Simulation summary

crystal  functional  remark  H-H bond length of the adsorbed species [angstrom]
H2 adsorbed on the Ir (211) facet  rev-vdW-DF2  some starts fell apart, so it may be short-lived  0.75